compound, symmetry, functional, remark, result
TeSe2O6, P21/c, r2SCAN + SOC, -, "Seebeck coefficient S (undoped, DOS scattering, 900 K) -261 uV/K"
InBiO4, P2/c, HSE06 + SOC, -, "Seebeck coefficient S (undoped, DOS scattering, 900 K) -542 uV/K"
GaIn2BiS6, P21/m, r2SCAN + SOC, -, "Seebeck coefficient S (undoped, DOS scattering, 900 K) -910 uV/K"
ordered MoTe1.5Se0.5, P3m1, HSE06 + SOC, -, "Seebeck coefficient S (undoped, DOS scattering, 600 K) -442 uV/K; Seebeck coefficient S (undoped, DOS scattering, 900 K) -204 uV/K"
Ca4SiN4, P21/c, r2SCAN + SOC, "The holes are so heavy that they may hop rather than move in bands, which the calculation assumes", "Seebeck coefficient S (undoped, DOS scattering, 900 K) -1007 uV/K"
Rh3HfB, Pm-3m, HSE06 + SOC, -, "Seebeck coefficient S (undoped, DOS scattering, 300 K) -234 uV/K; Seebeck coefficient S (undoped, DOS scattering, 600 K) -145 uV/K; Seebeck coefficient S (undoped, DOS scattering, 900 K) -108 uV/K"
InTeSe3, P21/m, HSE06 + SOC, -, "Seebeck coefficient S (undoped, DOS scattering, 300 K) -4 uV/K"
Ge3As2Te6, R3m, r2SCAN + SOC, "The undoped crystal's own electrons and holes change the coefficient by 10 μV/K or more up to 10²⁰ per cm³ at 300 K, up to 10²⁰ at 600 K and up to 10²⁰ at 900 K, and the second set's often at heavier doping and lower temperature too. Those values hang on the overlap, and on giving electrons and holes the same relaxation time. r2SCAN can close a real gap. HSE06 gives these bands no gap", "Seebeck coefficient S (undoped, DOS scattering, 300 K) 19 uV/K"
Ba3Co(CN)3, P63/m, HSE06 + SOC, -, "Seebeck coefficient S (undoped, DOS scattering, 600 K) -855 uV/K; Seebeck coefficient S (undoped, DOS scattering, 900 K) -516 uV/K"
Ag3InGa2Se6, I-4, HSE06 + SOC, -, "Seebeck coefficient S (undoped, DOS scattering, 600 K) -1015 uV/K"
AuBaAs, P63/mmc, r2SCAN + SOC, "The undoped crystal's own electrons and holes change the coefficient by 10 μV/K or more up to 10²⁰ per cm³ at 300 K, up to 10²⁰ at 600 K and up to 10²⁰ at 900 K, and the second set's often at heavier doping and lower temperature too. Those values, of which some even have their sign reversed, hang on the overlap, and on giving electrons and holes the same relaxation time. r2SCAN can close a real gap", "Seebeck coefficient S (undoped, DOS scattering, 300 K) -3 uV/K"
L21 AlNbFe2, -, HSE06 + SOC, -, "Seebeck coefficient S (undoped, DOS scattering, 600 K) -313 uV/K; Seebeck coefficient S (undoped, DOS scattering, 900 K) -278 uV/K"
ScInS3, P21/m, r2SCAN + SOC, -, "Seebeck coefficient S (undoped, DOS scattering, 900 K) 429 uV/K"
low-temperature monoclinic barium bismuth oxide, P21/c, HSE06 + SOC, -, "Seebeck coefficient S (undoped, DOS scattering, 300 K) -949 uV/K"
Cd2BaLi2Ge2, R-3m, HSE06 + SOC, -, "Seebeck coefficient S (undoped, DOS scattering, 600 K) -19 uV/K"
ZrCu2SeS2, C2/m, HSE06 + SOC, -, "Seebeck coefficient S (undoped, DOS scattering, 900 K) 84 uV/K"
Ti2Sr3O5F4, I4/mmm, r2SCAN + SOC, -, "Seebeck coefficient S (undoped, DOS scattering, 900 K) -367 uV/K"
HfGeTe, P4/nmm, HSE06 + SOC, -, "Seebeck coefficient S (undoped, DOS scattering, 300 K) 7 uV/K; Seebeck coefficient S (undoped, DOS scattering, 600 K) 12 uV/K; Seebeck coefficient S (undoped, DOS scattering, 900 K) 17 uV/K"
In2BaO4, P21/c, r2SCAN + SOC, -, "Seebeck coefficient S (undoped, DOS scattering, 900 K) -1016 uV/K"
Na5NpO6, C2/m, r2SCAN + SOC, "The undoped crystal's own electrons and holes change the coefficient by 10 μV/K or more up to 10¹⁹ per cm³ at 600 K and up to 10²⁰ at 900 K, and the second set's often at heavier doping and lower temperature too. Those values, of which some even have their sign reversed, hang on the gap, and on giving electrons and holes the same relaxation time. r2SCAN usually makes a gap too narrow. HSE06 gives these bands a gap of 2.94 eV; The electrons are so heavy that they may hop rather than move in bands, which the calculation assumes", "Seebeck coefficient S (undoped, DOS scattering, 600 K) 1110 uV/K; Seebeck coefficient S (undoped, DOS scattering, 900 K) 773 uV/K"
ordered Ba0.8Sr0.2Te, R-3m, HSE06 + SOC, -, "Seebeck coefficient S (undoped, DOS scattering, 900 K) -325 uV/K"
Zn4KP3, R-3m, r2SCAN + SOC, "The undoped crystal's own electrons and holes change the coefficient by 10 μV/K or more up to 10¹⁸ per cm³ at 600 K and up to 10¹⁹ at 900 K, and the second set's often at heavier doping and lower temperature too. Those values, of which some even have their sign reversed, hang on the gap, and on giving electrons and holes the same relaxation time. r2SCAN usually makes a gap too narrow. HSE06 gives these bands a gap of 1.17 eV", "Seebeck coefficient S (undoped, DOS scattering, 900 K) 2 uV/K"
Bi3SbSe6, P21/m, r2SCAN + SOC, "The undoped crystal's own electrons and holes change the coefficient by 10 μV/K or more up to 10¹⁸ per cm³ at 600 K and up to 10¹⁹ at 900 K, and the second set's often at heavier doping and lower temperature too. Those values, of which some even have their sign reversed, hang on the gap, and on giving electrons and holes the same relaxation time. r2SCAN usually makes a gap too narrow. HSE06 gives these bands a gap of 0.86 eV", "Seebeck coefficient S (undoped, DOS scattering, 300 K) -1024 uV/K"
In4Sb2S9, P-3c1, HSE06 + SOC, -, "Seebeck coefficient S (undoped, DOS scattering, 900 K) -589 uV/K"
ScBa3Te5, P63/mcm, HSE06 + SOC, -, "Seebeck coefficient S (undoped, DOS scattering, 600 K) 28 uV/K; Seebeck coefficient S (undoped, DOS scattering, 900 K) 36 uV/K"
Pd3CdO4, Pm-3n, HSE06 + SOC, -, "Seebeck coefficient S (undoped, DOS scattering, 300 K) -453 uV/K; Seebeck coefficient S (undoped, DOS scattering, 600 K) -287 uV/K; Seebeck coefficient S (undoped, DOS scattering, 900 K) -213 uV/K"
half-Heusler PtTiGe, F-43m, HSE06 + SOC, -, "Seebeck coefficient S (undoped, DOS scattering, 900 K) 496 uV/K"
Ca2BaTe3, P-3m1, HSE06 + SOC, -, "Seebeck coefficient S (undoped, DOS scattering, 900 K) -9 uV/K"
AgBaAs, P63/mmc, r2SCAN + SOC, "The undoped crystal's own electrons and holes change the coefficient by 10 μV/K or more up to 10¹⁸ per cm³ at 600 K and up to 10¹⁹ at 900 K, and the second set's often at heavier doping and lower temperature too. Those values hang on the gap, and on giving electrons and holes the same relaxation time. r2SCAN usually makes a gap too narrow. HSE06 gives these bands a gap of 0.65 eV", "Seebeck coefficient S (undoped, DOS scattering, 600 K) 28 uV/K"
orthorhombic SiAs2, Pbam, r2SCAN + SOC, "The undoped crystal's own electrons and holes change the coefficient by 10 μV/K or more up to 10¹⁸ per cm³ at 900 K, and the second set's often at heavier doping and lower temperature too. Those values hang on the gap, and on giving electrons and holes the same relaxation time. r2SCAN usually makes a gap too narrow. HSE06 gives these bands a gap of 1.50 eV", "Seebeck coefficient S (undoped, DOS scattering, 900 K) -21 uV/K"
CaGe2 (calcium digermanide), P-3m1, HSE06 + SOC, -, "Seebeck coefficient S (undoped, DOS scattering, 300 K) 17 uV/K"
Nb2S9, P-1, HSE06 + SOC, -, "Seebeck coefficient S (undoped, DOS scattering, 900 K) -258 uV/K"